Simulation summary

crystal & space group & case & method & remark & result \\
\hline
half-Heusler TiIrSb & F$\bar{4}$3m & - & r2SCAN meta-GGA & - & maximum Pockels coefficient r$_{max}$ 0.83 pm/V; largest EO figure of merit n³r 53.9 pm/V; maximum n³r/ε with ε along the applied field 2.22 pm/V; optical refractive index 4.026 \\
MoO3 & Pc & holes & r2SCAN+SOC & - & thermopower S with 1e+18 carriers/cm³ at 900 K 742 uV/K; thermopower S with 1e+19 carriers/cm³ at 900 K 546 uV/K; thermopower S with 1e+20 carriers/cm³ at 900 K 347 uV/K; thermopower S with 1e+21 carriers/cm³ at 900 K 149 uV/K \\
ordered AuGaSe$_{1.5}$S$_{0.5}$ & C2 & at 300 kelvin & r2SCAN meta-GGA & - & median v$_g$ (heat carriers, highest-κ direction) 1.3 km/s; median phonon lifetime (heat-carrying modes, κ$_{max}$ direction) 19 ps \\
Rb3BiO3 & P213 & - & r2SCAN meta-GGA & signs depend on the cell's orientation & nonlinear optical coefficient d$_{14}$ -0.11 pm/V \\